RPBE gives Ni4GeSi3 [R3] (-1.5% (11-20) biaxial strain) an average DOS within approximately ±0.2 eV of the Fermi level of 0.373 states/eV per atom, an energy relative to the unstrained structure of 4.151 meV atom⁻¹ and a mean in-plane stress σ_∥ (positive = tensile) of -3.486 GPa. GGA-PBEsol predicts that D022 VNi3 (at a pressure of 4.5 GPa) has an average DOS within approximately ±0.2 eV of the Fermi level of 0.644 states/eV per atom and an average electron speed at the Fermi level of 2.791 10⁵ m/s. vdW-DF-cx predicts that Ag3Cu3Al2 [R-3m] has an average DOS within approximately ±0.2 eV of the Fermi level of 0.271 states/eV per atom. GGA-PBEsol gives Ti2Ni2GeSi3 [Pm] (fixed Hf2Ni2GeSi3 cell) an average DOS within approximately ±0.2 eV of the Fermi level of 0.650 states/eV per atom. revTPSS predicts that TaHf2N3 [Cm] has an average DOS within approximately ±0.2 eV of the Fermi level of 0.497 states/eV per atom. r²SCAN predicts that CoPdSi2 [P21] (+3% (100) biaxial strain) has an average DOS within approximately ±0.2 eV of the Fermi level of 0.404 states/eV per atom, an energy relative to the unstrained structure of 14.37 meV atom⁻¹ and a mean in-plane stress σ_∥ (positive = tensile) of 6.006 GPa. GGA-PBE predicts that W6Ag [Fmmm] (-0.8% (100) biaxial strain) has an average DOS within approximately ±0.2 eV of the Fermi level of 0.520 states/eV per atom and a mean in-plane stress σ_∥ (positive = tensile) of -3.132 GPa. GGA-PBE predicts that MoSiC2 [P-4m2] (+3% biaxial strain in (001), no Poisson relaxation) has an average DOS within approximately ±0.2 eV of the Fermi level of 0.696 states/eV per atom, an average electron speed at the Fermi level of 3.774 10⁵ m/s, an energy relative to the unstrained structure of 26.21 meV atom⁻¹ and a mean in-plane stress σ_∥ (positive = tensile) of 11.13 GPa. GFN1-xTB (tight binding) predicts that Si2C3 [R3m] has an average DOS within approximately ±0.2 eV of the Fermi level of 0.172 states/eV per atom. PBE+SOC gives AuGa2 [P-3m1] an average DOS within approximately ±0.2 eV of the Fermi level of 0.313 states/eV per atom. BLYP predicts that Nb4VC5 [R-3m] (-1% (11-20) biaxial strain) has an average DOS within approximately ±0.2 eV of the Fermi level of 0.428 states/eV per atom. rSCAN gives Ba2HfVO6 [P4/mmm] (fixed Ba2TiVO6 cell) an average DOS within approximately ±0.2 eV of the Fermi level of 0.195 states/eV per atom, a spin polarization near the Fermi level of 100 % and a largest on-site spin moment of 1.002 Bohr magnetons.